DFT results

Crystal & Symmetry & Theory & Remark & Energy of mixing ΔE$_{mix}$ (reference states: TiCo and TiNi, both in space group Cmcm) [meV atom⁻¹] \\
\hline
Ti$_4$Co$_3$Ni & Amm2 & PBEsol & doubtful: the cell and its end members may not have kept one structure & 12.70 \\